First-principles data

We ran PBEsol on BeZn3S4 [R3m] (+2.4% uniaxial strain along [1-100]) and found that its volume is 18.1 Å³/atom. We ran PBEsol on Hg$_5$MgSe$_4$Te$_2$ [#157] and found that its energy of formation is -0.33 eV/atom. We ran PBEsol on INaO$_6$Ra$_2$ [#225] and found that its lowest optical phonon at the zone centre (negative if imaginary) is 84.26 cm⁻¹, its mean electronic relative permittivity is 3.726, its long-wavelength refractive index (mean over directions) is 1.930 and its birefringence (extraordinary less ordinary index) is 0.000. When Cl$_8$Ge$_2$Ti [#12] is calculated with rVV10, the lowest optical phonon at the zone centre (negative if imaginary) is -67.64 cm⁻¹. When AgAuTi$_4$Zr$_6$ [#139] is calculated with EAM (force field), the elastic constant C44 is 54.09 GPa, the Poisson's ratio (Hill average) is 0.376, the longitudinal speed of sound in a polycrystal is 4.583 km/s, the transverse speed of sound in a polycrystal is 2.042 km/s and the elastic Debye temperature is 250.7 K. We ran HISS+SOC on MgSnBr6 [R-3] (+3% biaxial strain in the (0001) plane, other dimensions held) and found that its calculated smallest direct gap is 2.655 eV, its energy relative to the unstrained cell is 6.469 meV/atom and its mean in-plane stress, positive in tension is 1.093 GPa. We ran r²SCAN+rVV10 on Cd4S3O [P-43m] (remark: doubtful: it includes the strain energy of another functional's geometry) and found that its energy of formation is -0.86 eV/atom. We ran r²SCAN+rVV10 on Ge$_2$NbO$_6$Ti [#146] and found that its density of states within about 0.2 eV of the Fermi level is 0.469 states/eV per atom.